With r2SCAN+rVV10, we obtain for Sr3MgPt2 in P21/m a solar absorptivity of a planar surface of 44 % and a mean absorption cross section per unit volume of a small sphere in water at wavelengths from 400 to 700 nm of 29.4 μm² per μm³.